Calculated properties

K3ZnH5 in I4/mcm
functional: PBE
magnetic moment per atom: 0.00 μB/atom